DFT results

With r2SCAN, we obtain for ordered TiGe0.25Si1.75 (C2) (under uniaxial strain of +1% in the [001] direction) a ΔE vs. the undeformed cell of 1.064 meV/atom and a longitudinal stress in uniaxial tension (+) or compression (−) of 2.701 GPa.

With PET-OMat-S (machine-learned potential), we obtain for Cs4RhCuC4 (P-3m1) (+3% (11-20) biaxial strain) a ΔE vs. the undeformed cell of 16.00 meV/atom and a half-trace of the in-plane stress tensor (compression negative) of 2.745 GPa.

With PBE+D3, we obtain for β-InSe (+0.8% (0001) biaxial strain) a ΔE vs. the undeformed cell of 0.907 meV/atom and a half-trace of the in-plane stress tensor (compression negative) of 0.570 GPa.

Calculations on In2GaAlSbAs3 (Pmm2) (-2% uniaxial strain along [010]) with PBEsol yield a ΔE vs. the undeformed cell of 2.951 meV/atom and a longitudinal stress in uniaxial tension (+) or compression (−) of -1.692 GPa.

Calculations on rutile TiO2 (P42/mnm) (+2% uniaxial strain along [001]) with PET-OMAD-S (machine-learned potential) yield a ΔE vs. the undeformed cell of 4.448 meV/atom and a longitudinal stress in uniaxial tension (+) or compression (−) of 6.947 GPa.

With r2SCAN, we obtain for ordered InAs0.125P0.125Sb0.75 (Imm2) (under uniaxial strain of -0.75% in the [100] direction) a ΔE vs. the undeformed cell of 0.383 meV/atom and a longitudinal stress in uniaxial tension (+) or compression (−) of -0.492 GPa.

Calculations on Cu2O (Pn-3m) (under uniaxial strain of -1.5% in the [111] direction) with PBEsol yield a ΔE vs. the undeformed cell of 0.129 meV/atom and a longitudinal stress in uniaxial tension (+) or compression (−) of -0.124 GPa.

Calculations on Co4Pt2TiNiAl8 (Imm2) (+3% biaxial strain in the (001) plane, other dimensions held) with PET-MAD-S 1.6 (machine-learned potential) yield a ΔE vs. the undeformed cell of 24.43 meV/atom and a half-trace of the in-plane stress tensor (compression negative) of 9.428 GPa.